Simulation summary

1. wet-etch reaction in which aqueous HF2⁻ breaks the Ge-Ge bond of germanium modeled as a Ge(GeH3)(OH)2-GeH3 cluster, 2 further explicit waters, etchant at 1 mol/L, direct path with no adduct: LC-ωPBE-D3(BJ)/SMD//B3LYP-D4 (remark: this method missed its lab check; ωB97M-V's barriers for Ge and SiGe are far above those from measured etch rates) Gibbs free energy of activation ΔG‡ at 25 °C for the greatest climb from the reactants or any previously reached minimum 135.8 kJ mol⁻¹, log10 of the reaction rate per bond in 1/s from the Eyring equation at 25 °C with 1 M etchant -11.0
2. isolated Ru adatom on Cu(111) whose top layer contains Ti at a fraction of 1/4: r²SCAN+rVV10 (remark: the added element's arrangement is assumed) distance to the closest Ti atom at the energetically most favorable site 1.97 Å, z_ad − z_top(clean) at the lowest-energy site 1.63 Å, Bader charge at the preferred adsorption site -0.39 e, abs(m_s) of the adatom from Hirshfeld partitioning, lowest-energy adsorption site 0.01 μ_B
3. θ-TaN(0001), with a full layer of NH in the places of the next N, Cl atom (in ClMoO2; bonded to Mo; accepting 2 H bonds from N) of the adsorbed product of the step N-H* + MoO2Cl2 → N-MoO2Cl* + HCl, coverage 1.12 per nm²: r²SCAN+rVV10 (remark: an idealized termination; the program warned about the relaxation's electronic state; the product may have lower forms) bonded Cl–Mo distance 2.32 Å, minimum H-to-acceptor distance in H-bonds accepted from nitrogen donors 2.53 Å, height relative to the topmost heavy atom of the surface before adsorption 3.0 Å
4. amorphous gallium zinc oxide with an atomic Ga:Zn ratio of 1:1, O atom (bonded to 2 Ga and 1 Zn; 2.86 Å from the defect) at an O vacancy holding one H (charge -1; as H on metal; the missing O was bonded to 2 Ga and 1 Zn; nearest metals Ga at 1.2 Å, Ga at 1.8 Å, Zn at 2.1 Å, Ga at 3.4 Å and Ga at 3.7 Å): HSE06 on r²SCAN geometries (remark: such values missed their lab check; a learned potential made the glass; metals trap two of the electrons) ¹⁷O C_Q 5.30 MHz
5. aluminum nitride, Ru incorporated on the Al sublattice (Ru_Al), charge -1, spin 1, about C3v symmetry: r²SCAN on HSE06 geometries (remark: the ground state is unsure) N↑ − N↓ summed over all Al atoms 0.15 electrons, N↑ − N↓ summed over all N atoms 0.42 electrons, N↑ − N↓ summed over all Ru atoms 1.43 electrons
6. (110) surface of tungsten with a 2×1 superstructure of oxygen in threefold hollows at half-monolayer coverage, Hf atom (in Cl3Hf; bonded to 3 Cl, and to 2 O of the surface) of reacted HfCl4 (split into Cl3Hf (on O and W) and Cl (on W)), coverage 0.88 per nm²: r²SCAN ΔSCF on r²SCAN+rVV10 geometries (remark: its lab check passed, but had no case like this; its calibration, in a metal, may not carry over; other products may be lower; less sure for a transition metal in a compound) Hf 4f7/2 BE (vs. E_F, one-point calibration to experiment) 16.56 eV
7. Ag-doped (10-13)[1-210] symmetric tilt GB in hcp Ru, one solute atom per 0.67 nm²: DFT-r2SCAN (remark: not checked against measurements; the host has moments that may be an artifact) surface binding energy of the solute relative to a substitutional site in bulk Ru, negative for binding, for the site inherited from the cleaved boundary -2.31 eV
8. the reaction NH2* → NH* + H* on Al-terminated Ni2Al3(10-11): optB88-vdW//rev-vdW-DF2 (remark: not checked against measurements) reaction energy with each species adsorbed separately -0.14 eV
9. reaction Hf(HN(CH3)2)(N(CH3)2)3N* → Hf(N(CH3)2)3N* + HN(CH3)2* on Hf/N-terminated HfN(100): optB88-vdW//rev-vdW-DF2 (remark: this method puts whole depositions too far uphill) reaction energy with each species adsorbed separately -0.34 eV
10. heavily doped Si (Fd-3m) with Be substituting for 0.781% of the host atoms (3.9×10²⁰ cm⁻³), periodic array of neutral dopants, at the undoped r2SCAN lattice, no spin-orbit coupling: LAK on r²SCAN geometries (remark: the same calculation in HSE06 missed its lab check) rigid-band optical mass of the undoped host at the same hole density 0.380 m₀, unscreened free-carrier plasma energy from rigid emptying of the undoped host's valence bands to the same hole concentration 1.68 eV
11. polar o-Hf0.5Zr0.5O2 co-doped on the cation sublattice with La (12.5%) and W (6.25%), stress-free, one quasi-random Hf13Zr13La4W2O64 cell, uniform polarization reversal with oxygen crossing the cation planes, through Pbcm: DFT (LDA) (remark: the same calculation in r2SCAN+rVV10 missed its lab check; real films switch at far lower fields) E_c (intrinsic, max. path slope, forward) 17.6 MV/cm, intrinsic coercive field for backward switching, from the steepest slope of the energy path 20.0 MV/cm
12. surface of dried amorphous SiO2, with exposed Si atoms under strain and 1.4 free OH per square nanometre, intact adsorbed Sn(NMe2)4, coverage 0.69 per nm²: r²SCAN on r²SCAN+rVV10 geometries (remark: one small patch, and a learned potential made the glass; the surface is metastable, as it has a lower form) adsorbate-induced vacuum level shift relative to the adsorbate-free surface -1.40 eV
13. alpha-Al2O3 (R-3c), Mg on Al's site next to Mg on Al's site, charge 0, spin 1, about Ci symmetry, nucleus: Al with 6 O at 1.83 to 2.01 Å, 1.84 Å from the atom with the most spin, mean of 2 alike: DFT-HSE06 quadrupole coupling constant C_Q(²⁷Al) 2.89 MHz, η 0.72, site spin magnetisation (Voronoi-cell integration) -0.008 electrons, net s-electron spin within the atom's projector augmented-wave sphere -0.003 electrons, l = 1 component of the spin population in the atom's PAW sphere -0.005 electrons, d contribution to the site's PAW-sphere spin magnetisation -0.002 electrons
14. ZrO2/SiO2 gate stack on Si(001), Zr atom (bonded to 6 O at 2.01 to 2.15 Å; bonded to the added O; 3.7 Å into the amorphous ZrO2 from the SiO2/ZrO2 interface nearest the channel's lower face) at interstitial O (charge -2; 3.2 Å into the amorphous ZrO2 from the SiO2/ZrO2 interface nearest the channel's lower face) in a stack: HSE06 ΔSCF (remark: atoms' shifts narrowly missed their lab check; one small model of the interface; includes a wider rearrangement of the stack; a final state kept from drawing electrons into an empty level) Zr 3d chemical shift from the average binding energy in the bulk-like region of the amorphous ZrO2 in the absence of the defect -0.43 eV
15. the reactant complex of the gas-phase reaction MoH2Cp2 + SiCl(OSiH3)3 → MoHCp2Cl + SiH(OSiH3)3, singlet; second reactant: a molecular model of a chloride; surface modeled: silica: ωB97X-D3(BJ) Mo–H separation for the bond that undergoes scission in the reaction 1.67 Å, Mo-H Mayer bond order (bond broken by the reaction) 0.81, Si–Cl separation for the bond that undergoes scission in the reaction 2.06 Å, Si-Cl Mayer bond order (bond broken by the reaction) 1.09, Mo–Cl distance (bond formed in the reaction) 4.72 Å, Mayer bond order (MBO) of the Mo–Cl bond created during the reaction 0.00
16. unsupported w-ZnO(0001) film (P6_3mc, 7 cation layers), 2×2 cell, with 2 × (OH⁻ added on the positive face and H⁺ added on the negative face), doped with 2 N for O and 1 O vacancy per 36 Å² cell, dopants in the outermost cation layer at the polarization's negative face: r²SCAN+rVV10 (remark: this method missed its lab check; unsure, as the film's gap is nearly or fully closed in r2SCAN+rVV10 with the dopants in the middle) seg. energy w.r.t. film centre (negative = favourable) -1.356 eV per N